Simulation summary

crystal; space group; observed; theory; result
chalcopyrite AlCuS₂; I4̄2d, No. 122; a = 5.336, c = 10.444 Å (chalcopyrite); PBEsol; "lattice constant a 5.257 Å; lattice constant c 10.463 Å"
L12 Pd₃Sn; Pm3̄m, No. 221; a = 3.968 Å (297 K, X-ray diffraction); revPBE+D3; lattice constant a 3.961 Å